DFT results

- Na2IrBr6 (Fm-3m): PET-OMat-S (machine-learned potential) cell volume per atom 29.9 Å³/atom
- Ge$_3$Si$_4$C$_3$ (No. 8), +1% biaxial strain in the (100) plane: PET-OMAD-S (machine-learned potential) cell volume per atom 14.3 Å³/atom